[HSE06 hybrid DFT] triclinic zinc disulfate (P-1): calculated band gap = 6.88 eV
[PET-MAD-S 1.6 (machine-learned potential)] triclinic CuAgCdGeSe2Te2 (P1), +1% uniaxial strain along [010]: volume = 27.5 Å³/atom